Calculated properties

(111) surface of iridium with 25% of its fcc hollows occupied by oxygen in a 2×2 superstructure, C atom (bonded to 3 H and N; C-N 1.38 Å) of intact adsorbed SiMe3(NMe2), adsorbate coverage of 0.98 per nm²
functional: r2SCAN ΔSCF on r2SCAN+rVV10 geometries
remark: its lab check passed, but had no case like this; at best metastable, as a reacted form is lower
C 1s binding energy (referenced to the Fermi level, calibrated to one measured line): 284.71 eV

zinc-blende InAs [F-43m], B on As's site, charge -2, no free-carrier scattering, 1e20 defects/cm³
functional: HSE06 (partly with r2SCAN force constants) + T-matrix and Boltzmann transport
remark: the same calculation in r2SCAN missed its lab check on dopants that give free carriers
average inverse relaxation time for phonon-defect scattering at 0.5 THz (mass term only): 0.016 ns⁻¹
average inverse relaxation time for phonon-defect scattering at 1 THz (mass term only): 0.32 ns⁻¹
average inverse relaxation time for phonon-defect scattering at 1.5 THz (mass term only): 3.2 ns⁻¹
average inverse relaxation time for phonon-defect scattering at 2 THz (mass term only): 10 ns⁻¹

hydroxylated α-Al₂O₃(0001) with 15.3 bridging OH/nm², reaction OH* + aniline → NHPh* + H2O (surface group's replacement), 1.37 nm² supercell
functional: RPBE//r2SCAN+rVV10
remark: not checked against measurements; a higher saddle may lie on the way; a lower path may exist; the product isn't quite the equation's
energy barrier measured from the adsorbed state: 2.40 eV
saddle-point energy relative to the separated reactants: 2.58 eV
activation energy of the reverse reaction starting from the adsorbed products: 0.65 eV
max(E_j − E_i) over all states i and later states j of the reaction path, including the desorbed state: 2.58 eV

Ni2B [I4/mcm]
functional: RPBE
remark: not checked against measurements
A_FS (sum of spin-up and spin-down): 38.4 Å⁻²
v_F (Fermi-surface average): 3.73 ×10⁵ m/s
density of states at the Fermi level: 0.640 states/(eV atom)

surface reaction Al(CH₃)I₂_ads → Al(CH₃)I_ads + I_ads on single-crystal Mo(110)
functional: harmonic transition-state theory on rev-vdW-DF2
remark: this method missed its lab check on barriers; a bond is so stretched that an adsorbate may be little more than its pieces; a pose with a barely broken bond is lower; the path may not begin at the reactant's pose
log10 of the forward rate coefficient in s⁻¹ at 200 °C: -21.6
log10 of the forward rate coefficient in s⁻¹ at 300 °C: -15.5
log10 of the forward rate coefficient in s⁻¹ at 400 °C: -11.3

AlRh [#221], shear plane (112), shear direction [1̄1̄1], remaining stresses zero
functional: DFT-PBEsol
Cauchy shear stress τ under 38.5% shear deformation: 13.1 GPa
Cauchy shear stress τ under 42% shear deformation: 12.8 GPa

β-Si3N4(0001) with 6.0 NH2 and 6.0 NH per nm², surface N atom (bonded to H and Si, and to Ga of the adsorbate; accepting an H bond from N, donating an H bond to N; level with the adsorbate-free surface's top heavy atom) beside the adsorbed product of the step N-H* + GaMe3 → N-GaMe2* + CH4, coverage 0.67 per nm²
functional: r2SCAN on r2SCAN+rVV10 geometries
remark: the product may have lower forms
ground-state q_Bader(N): -1.77 e
N Bader charge (core-hole state, incl. hole charge): -1.46 e

single gas-phase pair of neutral Be and Ba atoms, pair energy minus the sum of the isolated-atom energies, lowest state found
functional: scalar-relativistic ωB97M-V
remark: not checked against measurements
interatomic potential at 0.4 Å: 910.0 eV
interatomic potential at 0.45 Å: 680.6 eV
interatomic potential at 0.5 Å: 517.3 eV
interatomic potential at 0.6 Å: 308.1 eV
interatomic potential at 0.7 Å: 191.5 eV
interatomic potential at 0.8 Å: 125.5 eV

gas-phase dissociation SiMe2Ph → SiMe2 + Ph
functional: r2SCAN-D4//ωB97X-D3(BJ)
remark: not checked against measurements
BDE at 0 K: 3.29 eV

single gas-phase pair of neutral P and Tl atoms, pair energy minus the sum of the isolated-atom energies, lowest state found
functional: scalar-relativistic ωB97M-V
remark: not checked against measurements
interatomic potential at 0.6 Å: 993.1 eV
interatomic potential at 0.7 Å: 597.9 eV
interatomic potential at 0.8 Å: 364.4 eV
interatomic potential at 0.9 Å: 223.7 eV

ZB GaN containing 6.25% zinc and 2.08% molybdenum (cation basis), fully relaxed Ga₄₄Zn₃MoN₄₈ supercell, one special quasi-random structure
functional: r2SCAN+rVV10
remark: not checked against measurements
a-axis lattice constant: 4.501 angstrom

Si3H8 adsorbed on Si-terminated hexagonal MoSi2(10-11)
functional: rev-vdW-DF2
ΔZPVE on adsorption: 0.01 eV
net Bader charge of the adsorbate: -0.03 e
Δφ on adsorption at 1.07 nm² per adsorbate: -0.16 eV
ω_max of the adsorbate (harmonic): 2160 cm⁻¹